DFT results

We ran DFT (LDA) on Ni2Pd2CuAg (P-1) (remark: doubtful: it includes the strain energy of another functional's geometry) and found that its energy relative to the composition-weighted average of Pd4CuAg and Ni4CuAg in their C2/m forms is 19.87 meV/atom.